Simulation summary

compound & system & theory & remark & result \\
\hline
silicon (100)-(2×1) surface in which every dimer carries one NH₂ group and one hydrogen atom (NH₂ always on the same side of the row) & reaction Si-H* + SiMe3(NMe2) → Si-NMe2* + SiHMe3 (SiMe3(NMe2) = (dimethylamino)trimethylsilane), lateral cell area: 1.18 nm² & r²SCAN+rVV10 & this method missed its lab check on barriers; a higher saddle may lie on the way; an unconfirmed saddle & barrier height measured from the adsorbed state 1.49 eV; transition-state energy referenced to the reactants at infinite separation 0.94 eV \\
amorphous SiO2 with 4.1 OH per nm² & reaction C2H3O2* + H2 → AcOH + H* at a full inhibitor layer of acetic acid (bound by AcOH + OH* → C2H3O2* + H2O; 3.4 per nm²), 1.45 nm² cell & optB88-vdW//r²SCAN+rVV10 & r2SCAN+rVV10 missed its lab check on layers' densities and losses; one patch of a glass that a learned potential made; the slab has a lower form & barrier height measured from the adsorbed state 1.80 eV; transition-state energy referenced to the reactants at infinite separation 1.64 eV; final-state energy with products adsorbed, relative to reactants at infinite separation 0.57 eV; energy of the separated products relative to the separated reactants 1.22 eV; gaseous product desorption energy 0.66 eV \\